Calculated properties

monoclinic SnMoSe₄ (space group Cm) by r²SCAN+rVV10 -> a-axis lattice constant 12.32 Å, b 3.518 Å, cell parameter along the c axis 6.574 Å, mass per unit volume 6.282 g/cc, ⟨dNN⟩ 2.574 Å, β (conventional cell) 100.1 deg
rhombohedral SrZnGe₂O₆ (space group R3̄) by rigid-ion Morse (force field) -> volume per atom 13.5 Å3/atom
triclinic C₁₀H₂₀MgO₁₂ (space group P1̄) by HLE17 -> conduction-band effective mass 2.66 m_0
hexagonal CaIn₂Bi₂ (space group P6₃/mmc) by MACE-MPA-0 (machine-learned potential) -> B0 30 GPa